Formula & Space group & System & Method & Remark & Result \\
\hline
β-Si3N4 & - & O_{N}–P_{Si} complex, charge -1, spin 1/2, on the N site with 3 Si at a mean 1.73 Å, about C1 symmetry, nucleus: N with 2 Si at 1.64 to 1.65 Å, 2.45 Å from the atom with the most spin & r2SCAN on HSE06 geometries & this charge is never the stable one; in a test radical the isotropic part was over 25% off the all-electron value & isotropic ¹⁴N hyperfine coupling a 38.0 MHz; axial ¹⁴N hyperfine coupling b (A∥ = a + 2b) 4.76 MHz \\
clean (0001) face of Al2O3 in the alpha phase & - & I atom (in I3Si; bonded to Si) of reacted SiI4 (split into I3Si (on Al and O) and I (on Al)), coverage 0.73 per nm² & PBEsol ΔSCF on r2SCAN+rVV10 geometries & its lab check passed, but had no case like this; other products may be lower & core-level I 3d5/2 binding energy (from the vacuum level of the adsorbate-free surface, calibrated to one measured line) 625.75 eV \\
cubic TaC & Fm-3m, #225 & bound F–vacancy pair, with the vacancy on the Ta site,, F next to 5 Ta and 7 C, host C displaced off the lattice sites & DFT-r2SCAN & rough, from a coarse k-mesh & relaxation volume 0.4 Å³ \\
the gas-phase dissociative ionization e⁻ + SiCl2(OEt) → SiCl(OEt)⁺ + Cl + 2 e⁻ & - & - & B2GP-PLYP-D3(BJ)//ωB97X-D3(BJ) & not checked against measurements & thermochemical threshold energy at 0 K 11.56 eV \\
Ga-Zn-O in the amorphous phase (Ga:Zn at. ratio 1:5) & - & Ga atom (bonded to 4 O; 3.05 Å from the defect) at interstitial H (charge -1; as a hydroxyl; nearest metals Zn at 2.2 Å, Ga at 2.3 Å, Zn at 2.5 Å, Zn at 2.6 Å and Zn at 2.7 Å) & DFT-r2SCAN & not checked against measurements; a learned potential made the glass; metals trap two of the electrons, and in HSE06 such forms are almost never as stable as charge +1; includes a lasting rearrangement of the glass; without the cell's charged background, about 0.2 eV higher per unit of positive charge; with the core hole its sign may differ & initial-state Ga 1s binding-energy shift (relative to its element's mean in the defect-free film) -0.07 eV; initial-state Ga 1s binding-energy shift (relative to the same atom without the defect) 0.23 eV \\
monoclinic HfO2 & P2_1/c, #14 & N_{O}–Y_{Hf} complex, charge +4, at a 3-fold site of O, C1 symmetry & RPBE at r2SCAN's lattice & - & mean distance from N to 2 O neighbours (for the defect's N) 1.283 Å \\
clean tungsten (110) surface & - & reaction Si(nPr)Cl3 → SiC3H7Cl* + Cl* + Cl* (in which further bonds part too; Si(nPr)Cl3 = trichloro(propyl)silane), 1.13 nm² cell, gas at 10 Pa & transition-state theory on rev-vdW-DF2//r2SCAN+rVV10 & this method missed its lab check on sticking probabilities; a lower path may exist; other bonds change too & log10 of the net rate per site in s⁻¹, ignoring competing reactions (150 °C) 3.6; log10 of the net rate per site in s⁻¹, ignoring competing reactions (250 °C) 2.8; log10 of the net rate per site in s⁻¹, ignoring competing reactions (350 °C) 2.2; log10 of the net rate per site in s⁻¹, ignoring competing reactions (450 °C) 1.8 \\
Si(100)-(2×1), with one H on each dimer atom & - & C atom (bonded to 2 H, and to 2 Si of the surface) of intact adsorbed CH2, coverage 0.85 per nm² & HSE06 ΔSCF on r2SCAN+rVV10 geometries & not checked against measurements; at best metastable, as a reacted form is lower; a bond of the surface opens & core-level C 1s binding-energy shift (relative to C bonded to 4 H in gaseous CH4) -3.34 eV \\
low-density amorphous InGaZnO4 (5.53 g/cm³) & - & Ga atom (bonded to 4 O; 3.82 Å from the defect) at an O vacancy holding two H (charge 0; as two H on metals; the missing O was bonded to 1 In and 2 Ga; nearest metals Ga at 1.6 Å, In at 2.2 Å, Ga at 2.5 Å, Zn at 2.9 Å and Ga at 3.6 Å) & LAK on r2SCAN geometries & such values missed their lab check; a learned potential made the glass & quadrupole coupling C_Q of ⁷¹Ga -10.8 MHz \\
the transition state of the gas-phase reaction Si(OCH3)3(CH2CH2CH3) + HOSiH2OSiH2OH → Si(OCH3)2(CH2CH2CH3)(OSiH2OSiH2OH) + CH3OH & - & singlet path; second reactant: a molecular model of a pair of neighbouring silanols; surface modeled: silica & ωB97X-D3(BJ) & - & H-O distance (forming bond) 1.13 Å; H-O Mayer bond order (forming bond) 0.57 \\
the Σ43 (761)[-111] symmetric tilt grain boundary in fcc Ir & - & - & RPBE & not checked against measurements; may depend on the cell's size & work of separation 3.77 J/m² \\
monoclinic ZrO2 & P21/c & Os on Zr's site, net spin 2 μB at charge 0 and 1 μB at charge -1 & DFT-HSE06 & - & transition level above valence band (0/-1) 3.56 eV; transition level below conduction band (0/-1) 1.73 eV \\
amorphous SiO2 with 4.1 F per nm² & - & reaction SiMe3(NMe2) → SiMe3* + NMe2* (opening one of the surface's Si-O bonds; SiMe3(NMe2) = (dimethylamino)trimethylsilane), 1.45 nm² cell, gas at 10 Pa & transition-state theory on r2SCAN+rVV10 & this method missed its lab check on sticking probabilities; an unconfirmed saddle; one patch of a glass that a learned potential made; the slab has a lower form; with estimated vibrations & Arrhenius activation energy of the reaction from the adsorbed state (250 °C) 1.04 eV; log10 of the prefactor of the reaction from the adsorbed state in s⁻¹ (250 °C) 10.4; log10 of the rate constant of the reaction from the adsorbed state in s⁻¹ (250 °C) 0.4; log10 of the reverse rate constant in s⁻¹ (250 °C) -3.9; log10 of the reaction probability per collision (250 °C) -12.3 \\
AlH(CH3)2* + RhCl(PF3)2* -> AlH(CH3)2Cl* + Rh(PF3)2* on Al/Rh-terminated RhAl (110) & - & - & rev-vdW-DF2 & this method puts whole depositions too far uphill; a bond is so stretched that an adsorbate may be little more than its pieces & reaction energy (each species adsorbed separately) -0.91 eV \\
amorphous indium gallium zinc oxide with an atomic ratio of In:Ga:Zn = 4:1:1 & - & O atom (bonded to 3 In and 1 Zn at 1.93 to 2.49 Å), defect-free, quenched sample 4 & HSE06 on r2SCAN geometries & such values missed their lab check; a learned potential made the glass & quadrupole coupling C_Q of ¹⁷O 1.64 MHz \\
MoO(acac)(ads) → MoO(ads) + acac(ads) on Mo(321) & - & acac: acetylacetonate & harmonic transition-state theory on r2SCAN+rVV10//rev-vdW-DF2 & the same calculation in rev-vdW-DF2 missed its lab check on barriers; the barrier may be far too high, as the path may not begin at the reactant's lowest pose; no saddle, as the path falls straight to the products & log10 of the forward rate constant in s⁻¹ (200 °C) -3.4; log10 of the forward rate constant in s⁻¹ (300 °C) -0.5; log10 of the forward rate constant in s⁻¹ (400 °C) 1.5; log10 of the backward rate constant in s⁻¹ (300 °C, per site at unit coverages) 1.7 \\